At the DFT (r2SCAN) level, monoclinic TiU2Na3N6 (C2/m, no. 12) shows a bulk over shear modulus of 2.23, a longitudinal sound speed of 5.07 km/s, a transverse sound speed of 2.69 km/s, a mean sound speed of 3.00 km/s, a Debye temperature of 375 K and a minimum lattice thermal conductivity of 1.0 W/(m K).

At the DFT (r2SCAN) level, hexagonal Ni3SrSi2 (P63/mmc, no. 194) (remark: metallic, and in good metals electrons carry most of the heat) shows a bulk over shear modulus of 2.26, a longitudinal sound speed of 5.58 km/s, a transverse sound speed of 2.94 km/s, a mean sound speed of 3.29 km/s, a Debye temperature of 391 K and a minimum lattice thermal conductivity of 1.0 W/(m K).

At the DFT (r2SCAN) level, orthorhombic Al2LaBaGe (Cmcm, no. 63) (remark: metallic, and in good metals electrons carry most of the heat) shows a bulk over shear modulus of 1.39, a longitudinal sound speed of 3.97 km/s, a transverse sound speed of 2.41 km/s, a mean sound speed of 2.66 km/s, a Debye temperature of 260 K and a minimum lattice thermal conductivity of 0.53 W/(m K).

At the DFT (r2SCAN) level, cubic Ba4NaSb3O12 (Im-3m, no. 229) shows a bulk over shear modulus of 1.52, a longitudinal sound speed of 5.85 km/s, a transverse sound speed of 3.47 km/s, a mean sound speed of 3.84 km/s, a Debye temperature of 471 K and a minimum lattice thermal conductivity of 1.2 W/(m K).